Computed values

- cesium tribromocuprate(II) (space group I4/mmm), (100) face, d_slab = 7.3 Å: hybrid DFT (HSE06) electron affinity 5.71 eV